First-principles data

β-Si3N4(0001) with 6.0 × 10¹⁴ Si-H and 6.0 × 10¹⁴ NH cm⁻², etch step (*N)2(*NH)SiH + HF(g) + HF(g) → (*N)2SiHF···*NH2 + HF(g) (HF adding across the Si-N back bond (to *NH), with a second HF as the proton's relay), 1.50 nm² cell
functional: r2SCAN+rVV10
remark: not checked against measurements
co-adsorption energy of the two reactant molecules (negative if bound): -1.05 eV
reaction energy ΔEr (free reactants → free products): -0.01 eV
reaction energy ΔEr (free reactants to adsorbed products, desorption excluded): -0.59 eV
energy required to desorb the volatile reaction product: 0.58 eV

a-SiO2 with a surface fluorine concentration of 4.1 at./nm², etch step (*O)SiF3 + HF(g) + H2O(g) → *OH + H2O(g) + SiF4(g) (HF breaking the last Si-O back bond, with H2O as the proton's relay; once the site has reacted with 1 HF), at the Si that starts bonded to F at 1.56, F at 1.57, F at 1.57 and O at 1.61 Å, whose 1.61 Å bond breaks, 1.45 nm² cell
functional: HSE06-D3(BJ)//r2SCAN+rVV10
remark: not checked against measurements; one patch of a glass that a learned potential made; one site of one small amorphous model; the surface is metastable, as it has a lower form
co-adsorption energy of the two reactant molecules (negative if bound): -0.89 eV
reaction energy ΔEr (free reactants → free products): -0.18 eV
energy of the separated products relative to the separated reactants for the best site found: -0.23 eV
reaction energy ΔEr (free reactants to adsorbed products, desorption excluded): -1.13 eV
E(both gaseous products desorbed) − E(both adsorbed): 0.95 eV